vdW-DF3-opt1 run on TaPd6Cu5 (space group Cmmm, orthorhombic), (010) face, 17.6 Å film finished: density of states within about 0.2 eV of the Fermi level = 0.322 states/eV per atom
SG4 run on BaMgCu (space group P4/nmm, tetragonal), (101) face, 7.8 Å film finished: density of states within about 0.2 eV of the Fermi level = 0.741 states/eV per atom